Calculated properties

With HSE06-D3(BJ)//r2SCAN+rVV10, we obtain for the etch step (*O)3SiF + HCl(g) + NH3(g) → (*O)2SiClF + *OH + NH3(g) (HCl breaking the Si-O back bond, with NH3 as the proton's relay) on OH-terminated SiO2(101) (α-cristobalite, single silanols, 4.9 OH nm⁻²) (1.63 nm² cell) (remark: r2SCAN+rVV10 missed its lab check on barriers; a higher saddle may lie on the way; the saddle covers only a later part of the step) a transition-state energy minus the sum of the isolated reactant energies of 0.19 eV.